First-principles data

[r2SCAN+U] BaMnTc2O6 (Pmc21): energy of formation = -2.08 eV/atom